DFT results

decomposition of surface-bound RuOF to surface-bound RuF and O on Ru(0001) already carrying 3.9 O adatoms per nm², 1.02 nm² cell | RPBE//rev-vdW-DF2 | activation energy from the adsorbed reactant 0.32 eV | E_a,rev (from separately adsorbed products) 0.54 eV | ΔE_TS relative to the clean surface (gas-phase reference for both) 0.76 eV
the gas-phase oxidative addition Ir(acac) + H2O → IrH(acac)(OH), acac: acetylacetonate | ωB97M-V//ωB97X-D3(BJ) | transmission coefficient κ (Eckart tunneling, highest TS, 100 °C) 1 | transmission coefficient κ (Eckart tunneling, highest TS, 200 °C) 1 | transmission coefficient κ (Eckart tunneling, highest TS, 300 °C) 1 | transmission coefficient κ (Eckart tunneling, highest TS, 400 °C) 1
low-density amorphous InGaZnO4 (4.75 g/cm³), H atom (neighbours Ga at 1.62 Å (which has 3 O), Zn at 1.88 Å (3 O); nearest O at 2.55 and 2.59 Å) at an O vacancy holding two H (charge 0; as two H on metals; the missing O was bonded to 2 In, 1 Ga and 1 Zn; nearest metals In at 2.0 Å, Ga at 2.3 Å, In at 2.5 Å, Zn at 2.5 Å and Zn at 3.4 Å) | HSE06 on r2SCAN geometries (remark: such values missed their lab check, which had only other elements; a learned potential made the glass) | nuclear quadrupole coupling constant C_Q of ²H 0.068 MHz | asymmetry η_Q of the quadrupole coupling tensor 0.20
wurtzite GaN (P63mc), O on N's site next to a vacancy of Ga, in its lowest form at each charge | HSE06 hybrid DFT (remark: not checked against measurements) | relaxation volume for q = -2, E_F at the VBM 2.7 Å3 | relaxation volume in charge state -2 with the Fermi level at the conduction band minimum -9.5 Å3 | dE_f/dε_∥ ((001) biaxial strain, tension positive, charge state -2, E_F = E_VBM) -27 meV/% | dE_f/dε for uniaxial stress ∥ [100] (ε > 0 in tension, q = -2, E_F = E_VBM, min. over orientations) -13 meV/% | max. dE_f/dε over orientations (uniaxial stress ∥ [100], tensile ε > 0, q = -2, E_F = E_VBM) -1 meV/%